Q: What does r2SCAN+rVV10//rev-vdW-DF2 give for cyclo[CH₂CH₂CH₂CH₂CH₂]_ads → cyclo[CH₂CH₂CH₂CH₂CH]_ads + H_ads at the Si/Ti-terminated Ti₅Si₃(0001) surface (remark: the same calculation in rev-vdW-DF2 missed its lab check; run without spin, with rev-vdW-DF2's change with spin added; the program warned about an electronic state)?
A: The activation barrier from the adsorbed reactant is 0.28 eV and the energy of the transition state relative to the gas-phase reactant is -0.45 eV.